Formula; Symmetry; Case; Method; Result
Ru; #194; Mn_Ru at a basal <a>-type edge dislocation, b = 1/3⟨11-20⟩, line direction ⟨1-100⟩, slip plane (0001), one defect per 9.3 Å of dislocation line; PBEsol; "Mn nearest-neighbour distance in bulk 2.6 Å; Lowdin charge of Mn, bulk 0.33 e"
W; Im-3m; Mn on W's site at the 1/2⟨111⟩ edge dislocation, Burgers vector 1/2⟨111⟩, line along ⟨112⟩, glide plane (110), one defect per 7.7 Å of line; PBEsol; "Mn nearest-neighbour distance in bulk 2.71 Å; Lowdin charge of Mn, bulk 0.44 e; m_Hirshfeld(Mn) in the bulk 1.92 μB"
Ti; #194; Mn_Ti at the prismatic ⟨a⟩ edge dislocation, dislocation with 1/3⟨11-20⟩ Burgers vector on the (1-100) slip plane, line sense along [0001], supercell length 9.2 Å per defect along the line; PBEsol; "Mn nearest-neighbour distance in bulk 2.79 Å; Lowdin charge of Mn, bulk 0.32 e; m_Hirshfeld(Mn) in the bulk 2.70 μB"
GaAs; F-43m; Mn on Ga's site at the Ga core of the 30° Shockley partial, Burgers vector 1/6⟨112⟩, line along ⟨110⟩, glide plane (111), core structure: glide set, with its core atoms paired along the line, one defect per 16.0 Å of line; r2SCAN; "nearest-neighbour distance of Mn in the bulk, charge state -1 2.49 Å; Löwdin charge of Mn in the bulk, charge state -1 1.06 e; Hirshfeld magnetic moment of Mn in the bulk in charge state -1 4.35 μB"
Fe; #229; substitutional Mn (Fe site) at the 1/2⟨111⟩ dislocation of edge character, b = 1/2⟨111⟩, ξ ∥ ⟨112⟩, (110) glide plane, defect repeated periodically every 7.0 Å along the line; RPBE; "distance between Mn and its closest neighboring atom at the core 2.48 Å; Löwdin atomic charge of Mn at the dislocation core 0.44 e; lowest-energy site to core center distance 1.5 Å; excess Voronoi volume of its most stable site in the clean dislocation core 16.6 %"
Au; #225; substitutional Mn on the Au site at the 1/2⟨110⟩ 60° dislocation, b = 1/2⟨110⟩, ξ ∥ ⟨110⟩, (111) glide plane, defect repeated periodically every 8.7 Å along the line; PBEsol; "Mn nearest-neighbour distance in bulk 2.85 Å; Lowdin charge of Mn, bulk 0.52 e; m_Hirshfeld(Mn) in the bulk 3.98 μB"